Computed values

* Mo substituting for Al at the (211) twin boundary in θ-CuAl2, one solute atom per 0.74 nm²: RPBE (remark: not checked against measurements) change in ideal work of separation per segregant atom, Rice-Wang thermodynamic model, segregant at its most favourable site on either fracture surface (negative if embrittling) 0.62 eV
* bixbyite diindium trioxide [Ia-3], Mo_In-Al_In pair, minimum-energy configuration at every charge state: DD-r2SCAN (remark: the supercell may bias an open shell's anisotropy; not checked against measurements) lowest (most negative or least positive) strain derivative of the formation energy among defect orientations, (001) biaxial tension, charge state +2, Fermi level at the valence band maximum 87 meV/%, max. slope of formation energy vs. (001) biaxial tensile strain across orientational variants of the defect, q = +2, E_F = VBM 166 meV/%, rate of change of the formation energy with uniaxial-stress tensile strain along [110], q = +2, Fermi energy at the valence band edge, lowest value over orientations 17 meV/%, maximum strain derivative of the defect formation energy over orientations, uniaxial tension along [110], charge state +2, Fermi level at the VBM 90 meV/%
* F diffusion in fcc Rh (bulk): RPBE (remark: the same calculation in r2SCAN missed its lab check) E(substitutional F) − E(most stable F state there) 0.00 eV, energy of the F_Rh–v_Rh pair above the most favourable F configuration there 0.68 eV, interstitial F energy relative to the most stable F site there 1.52 eV
* monoclinic HfO2 [P21/c], Mg on Hf's site next to a vacancy of O, on the O site with 3 Hf neighbours at a mean 2.08 Å, net spin 1 μB at charge -1 and 0 μB at charge -2, in a metastable form at charge -2: hybrid DFT (HSE06) (remark: the host also self-traps holes; such values missed their lab check) free-to-bound emission linewidth at 0 K (hole capture in charge state -2) 0.51 eV
* In-Ga-Zn oxide (amorphous, 3:2:1 metal atomic ratio), In atom (bonded to 6 O; 3.95 Å from the defect) at an O vacancy holding one H (charge +1; as H on metal; the missing O was bonded to 1 In, 1 Ga and 1 Zn; nearest metals Ga at 1.8 Å, In at 2.1 Å, Zn at 2.3 Å, Ga at 3.1 Å and In at 3.7 Å): DFT (r2SCAN) (remark: such values missed their lab check, which had only other elements; a learned potential made the glass) QCC C_Q for In-115 -208 MHz, electric field gradient asymmetry parameter 0.74
* zinc-blende ZnS, Ag_Zn defect, total magnetic moment 1 μB for q = 0 and 0 μB for q = -1: DD-r2SCAN (remark: such values missed their lab check) reorganization energy in charge state 0, from the optimized geometry of charge state -1 0.23 eV, Huang-Rhys parameter for charge state 0, from the relaxed geometry of charge state -1 10, effective phonon frequency ħΩ for charge state 0 in the 0/-1 configuration coordinate diagram 18 meV, reorganization energy in charge state -1, from the optimized geometry of charge state 0 0.27 eV, Huang-Rhys parameter for charge state -1, from the relaxed geometry of charge state 0 11, effective phonon frequency ħΩ for charge state -1 in the 0/-1 configuration coordinate diagram 21 meV
* ZnO (P63mc) with Ce on 2.78% of the Zn sites (1.2×10²¹ cm⁻³), periodic array of neutral dopants, at the undoped r2SCAN lattice, site symmetry m, no spin-orbit coupling: HSE06 on r2SCAN geometries (remark: not checked against measurements; another form is close in energy, and other methods may prefer it) carrier group velocity at the Fermi surface divided by that of the pristine host band, corrected for the array's zone folding 1.01, Bloch character of the unfolded band at the Fermi energy 93 %, contribution of cerium orbitals to the band on the Fermi surface (FS) 2.5 %, contribution of the replaced host atom to the band at the Fermi surface before doping 1.3 %
* theta-aluminum(III) oxide, H_i-Hf_Al pair, charge -1, Cs symmetry, local vibrational mode: the highest of 3: DFT (r2SCAN) harm. freq. 1721 cm^-1, vibrational wavenumber in the harmonic approximation using a cell with 100 sites and a single k point 1739 cm^-1, harmonic vibrational frequency of the deuterated defect (H → D) 1239 cm^-1
* cobalt monoaluminide (CoAl) [Pm-3m], constant hydrostatic P = 4 GPa, tension ∥ [111], other σ_ij relaxed, σ and ε referenced to the state under P alone: RPBE true axial stress σ_t under 15% tensile strain 26.3 GPa, true axial stress σ_t under 17.5% tensile strain 27.4 GPa, true axial stress σ_t under 20% tensile strain 28.1 GPa, true axial stress σ_t under 22.5% tensile strain 28.5 GPa, true axial stress σ_t under 25% tensile strain 28.6 GPa, true axial stress σ_t under 27.5% tensile strain 28.6 GPa
* short-circuited CoSi2/o-Hf0.5Zr0.5O2/CoSi2 heterostructure (polar Pca2_1 phase, Si-terminated electrodes, all layers (001)-oriented), 8 cation planes thick, ordered alloy, fluorite-type CoSi2 strained to fit the film, abrupt single-domain model, polarization counted from cubic fluorite, with 1 O added for each outermost cation at its top interface, polarized toward the top interface: r2SCAN+rVV10 (remark: not checked against measurements; the electrode is strained by up to 5.1%; an electrode reconstructed) out-of-plane electric field E_z inside the film (negative if antiparallel to P) -1.7 MV/cm
* In-Ga-Zn oxide (amorphous, 3:1:1 metal atomic ratio), H atom (neighbours In at 1.84 Å (which has 5 O); nearest O at 2.74 and 2.79 Å; H at 2.05 Å) at an O vacancy holding two H (charge +2; as one H on metal and a hydroxyl; the missing O was bonded to 4 In; nearest metals In at 2.1 Å, In at 2.5 Å, In at 2.6 Å, In at 3.1 Å and In at 3.7 Å): HSE06 on r2SCAN geometries (remark: such values missed their lab check, which had only other elements; a learned potential made the glass) ²H NMR quadrupolar coupling parameter C_Q 0.038 MHz, electric field gradient asymmetry parameter 0.21
* first intermediate in the aqueous cleavage of the Si-O bond of SiF3-OGa(OH)2(H2O) (a cluster model of a silicate of Ga) by water, 3 further explicit waters, in pure water, associative path; at this point: adduct: B3LYP-D4/C-PCM silicon–oxygen separation along the bond to the leaving group 1.623 Å
* gaseous HfCl2(NMe2)2, name: dichlorobis(dimethylamido)hafnium: binary-encounter-Bethe (BEB) theory on G0W0 levels//ωB97X-D3(BJ) (remark: not checked against measurements) σ_max (total electron-impact ionization) 28.3 Å², electron ionization (EI) cross-section peak energy 72 eV
* short-circuited Rh/o-Hf0.5Zr0.5O2/Rh heterostructure (polar Pca2_1 phase, all layers (111)-oriented), 6 cation planes thick, ordered alloy, fcc Rh strained to fit the film, abrupt single-domain model, polarization counted from cubic fluorite, with 1/2 O added for each outermost cation at its top interface, polarized away from the top interface: PBEsol on r2SCAN+rVV10 geometries (remark: not checked against measurements) out-of-plane electric field E_z inside the film (negative if antiparallel to P) -2.5 MV/cm
* hafnium(III) nitride (HfN) [Fm-3m], free-standing (111) nanofilm (thickness 1.17 nm), 9-layer slab, Hf-terminated on both sides: DFT (r2SCAN) (remark: magnetic here, unlike the bulk, perhaps spuriously; functionals differ widely on its moments) max. site magnetic moment 0.35 μ_B, lowest signed atom-resolved magnetic moment (positive along the largest moment) -0.03 μ_B, signed sum of atomic magnetic moments in the 9-atom cell 0.68 μ_B
* Si–Si cleavage step in silicon wet etching by aqueous HF2⁻ with NH4⁺ (cluster model SiF3-SiH3), associative mechanism, 3 additional explicit waters, preformed etchant complex at 1 mol/L: DLPNO-CCSD(T)/CBS//B3LYP-D4 plus ωB97M-V/SMD solvation (remark: this method missed its lab check; the change with temperature is unreliable) log10 of the Eyring rate constant per bond (s⁻¹) at 80 °C and 1 M preassociated etchant 2.0
* O vacancy near the interface of amorphous HfO2 on monolayer WSe2, 6.3 Å into the amorphous HfO2 from interface 1, total charge 0, reaction: among the atoms of the O vacancy + H2, a step that breaks Hf-O, Hf-O, Hf-O and Hf-H and forms Hf-H and Hf-O: HISS (remark: one path at one site in one model; a more direct path may be much lower; not checked against measurements) E_TS − E(site⁰) − E(H2, gas) -0.95 eV
* titanium disilicide (TiSi2) [Cmcm], Ni impurity, chemical potentials bounded by the elemental phases or spontaneous vacancy formation, competing compounds not considered: PBEsol on r2SCAN geometries (remark: the same calculation in r2SCAN missed its lab check) equilibrium activation energy for diffusion by the Ti vacancy mechanism, relative to its most stable site (Ti-rich limit) 10.43 eV, activation energy for Si-vacancy-mediated diffusion at equilibrium under Ti-rich conditions, referenced to the most stable site 1.72 eV, activation energy for Ti-vacancy-mediated diffusion at equilibrium under Si-rich conditions, referenced to the most stable site 5.39 eV, equilibrium activation energy for diffusion by the Si vacancy mechanism, relative to its most stable site (Si-rich limit) 2.73 eV
* *CH3CCC(CH3)O → *CH3CCCCH3 + *O on the Co/Si-terminated CoSi2(110) facet: r2SCAN+rVV10//rev-vdW-DF2 (remark: the same calculation in rev-vdW-DF2 missed its lab check; the saddle has no imaginary mode on a rigid slab) forward barrier E_a,fwd, referenced to the adsorbed reactant 0.65 eV, transition-state energy referenced to the vapour-phase reactant -2.78 eV
* bond scission of adsorbed SiHF2 that gives SiF2* and H* on iridium (100): rev-vdW-DF2 (remark: the saddle is mainly another motion than the bond's breaking) transition-state Si–H bond length for the bond being broken 1.50 Å, magnitude of the imaginary vibrational wavenumber at the saddle point, slab kept rigid 27 cm^-1, Bader charge on the adsorbate in the transition state (net) 0.40 e, E_ZPE(TS) − E_ZPE(IS) -0.01 eV
* amorphous In-Ga-O with In:Ga = 2:1, In atom (bonded to 4 O; 3.41 Å from the defect) at interstitial H (charge -1; as H on metal; nearest metals In at 1.7 Å, Ga at 2.6 Å, In at 2.8 Å, In at 3.0 Å and In at 3.4 Å): DFT (r2SCAN) (remark: such values missed their lab check, which had only other elements; a learned potential made the glass; usually not the lowest form at this charge; includes a lasting rearrangement of the glass) QCC C_Q for In-115 -190 MHz, electric field gradient asymmetry parameter 0.46
* BN [F-43m], (111) surface, 18.8 Å slab, with a stepped cut in a cell of 5.11 × 5.11 Å at 60°, on one of the slab's two faces, for the N atom 0.18 Å below the outermost atom: DFT (r2SCAN) (remark: may depend on the slab's thickness; the slab has begun to turn into another phase) Bader charge -2.25 e, shortest N-B interatomic distance 1.552 Å
* alpha-germanium, Pt_Ge defect, at the measured lattice, charge +1, spin 1/2, about C3v symmetry, nucleus: Ge with 1 Pt at 2.41 Å and 3 Ge at 2.44 to 2.48 Å, 2.41 Å from the atom with the most spin, mean of 3 alike: r2SCAN on HSE06 geometries (remark: sensitive to the k-mesh) Voronoi spin population of the atom 0.034 electrons
* diamond cubic elemental silicon, C_i-Ge_Si pair, total magnetic moment 0 μB for q = 0 and 1 μB for q = -1: hybrid DFT (HSE06) (remark: such values missed their lab check) reorganization energy in charge state 0, from the optimized geometry of charge state -1 0.18 eV, Huang-Rhys parameter for charge state 0, from the relaxed geometry of charge state -1 8.5, effective phonon frequency ħΩ for charge state 0 in the 0/-1 configuration coordinate diagram 21 meV, reorganization energy in charge state -1, from the optimized geometry of charge state 0 0.07 eV, Huang-Rhys parameter for charge state -1, from the relaxed geometry of charge state 0 3.5, effective phonon frequency ħΩ for charge state -1 in the 0/-1 configuration coordinate diagram 19 meV
* reaction AlH(CH3)2* → AlH(CH3)* + CH3* on Al/Ni-terminated NiAl(110) precovered with 7.5 Cl per nm², periodic surface cell of 0.94 square nanometres: rev-vdW-DF2 (remark: this method puts whole depositions too far uphill; the layer rearranges into a higher form than its reference, and a lower one may exist) reaction energy relative to isolated adsorbed species, without coadsorbate interactions -0.42 eV
* gas-phase ligand exchange MoO2(acac)2 + SiH2Cl2 → MoO2(acac)Cl + SiH2ClOC(CH3)(CHC(CH3)(O)), acac: acetylacetonate: PBE0-D3(BJ)//ωB97X-D3(BJ) (remark: not checked against measurements) ΔH_rxn at 298 K 24.0 kJ/mol
* In-Ga-Zn oxide (amorphous, 2:1:3 metal atomic ratio), metal with a share of the trapped electrons at interstitial H (charge -1; with two electrons trapped on metals): LAK on r2SCAN geometries (remark: such values missed their lab check; a learned potential made the glass; some sites may ionize in a larger cell; most sites include a lasting rearrangement of the glass; most sites are probably less stable than at charge +1) arithmetic mean of the unsigned ⁷¹Ga quadrupole couplings C_Q (eQV_zz/h) at 5 such gallium sites 24.2 MHz, smallest absolute ⁷¹Ga NQCC (C_Q) across 5 sites where that atom is Ga 16.1 MHz, highest gallium-71 quadrupolar coupling magnitude C_Q across 5 sites where the atom is gallium 34.0 MHz, 1σ spread in the absolute ⁷¹Ga quadrupole coupling constant C_Q across 5 sites where the atom is Ga 7.8 MHz
* layered hexagonal (held flat) Al0.75Sc0.25N with O on 6.25% of the anion sites and compensating vacancies on 2.08% of the cation sites, clamped to the wurtzite phase's (0001) plane at -3% biaxial strain, one quasi-random Al35Sc12N45O3 cell: HSE06 on r2SCAN+rVV10 geometries (remark: this method missed its lab check) calculated VBM–CBM gap (counting any defect levels) 3.22 eV
* amorphous In-Ga-Zn oxide (In:Ga:Zn = 1:4:1), O atom (of a hydroxyl; neighbours Ga at 1.97 Å (which has 5 O), Ga at 2.03 Å (5 O); H at 0.976 Å; 0.98 Å from the defect) at interstitial H (charge +1; as a hydroxyl; nearest metals Ga at 2.5 Å, Ga at 2.5 Å, Ga at 2.7 Å, Ga at 2.7 Å and Ga at 2.8 Å): LAK with a full core hole on r2SCAN geometries (remark: such values missed their lab check; a learned potential made the glass) shift in the O K-edge absorption threshold with respect to the same atom without the defect 1.70 eV, centre-of-gravity shift of the O K-edge absorption spectrum with respect to the same atom in the defect-free cell 0.66 eV
* amorphous In-Ga-O with In:Ga = 1:5, O atom (bonded to 3 Ga at 1.87 to 2.03 Å), defect-free, melt-quenched sample 5: DFT (r2SCAN) (remark: such values missed their lab check; a learned potential made the glass) ¹⁷O quadrupolar coupling constant C_Q 5.36 MHz, electric field gradient asymmetry parameter 0.45
* LaCl3 (10-10), ligand transfer Cl* + Hacac → acac* + HCl, which hands acac to a top La atom (originally bonded to 8 Cl), in-plane supercell area: 1.96 nm2: RPBE//r2SCAN+rVV10 (remark: not checked against measurements) ΔE_ads before reaction (negative if bound) -0.14 eV, ΔE_rxn (separated reactants → separated products) 0.14 eV, reaction energy from the separated reactants to the adsorbed products, before desorption 0.31 eV, ΔE_des of the gaseous product -0.17 eV
* a-InGaZnO4 (6.9 OH/nm²), band of the Zn-O stretch of OH bonded to two Zn (one mode per cell) at the reacting site after the step O-AlCl2* + H2O → O-AlCl(OH)* + HCl (earlier: AlCl3 monomer binds at O-H and loses Cl as HCl), slab model with a cell area of 1.2 nm²: rev-vdW-DF2 (remark: one small patch, and a learned potential made the glass; the product may have lower forms) avg. bond length (stretching bonds) 2.018 Å